| Compound | Symmetry | Case | Theory | Remark | Surface energy [J/m2] |
|---|---|---|---|---|---|
| (010)-oriented AlAs₂Ga₂P surface | #44 | 17.8 Å thick | LDA | doubtful: it includes the strain energy of another functional's geometry | 0.78 |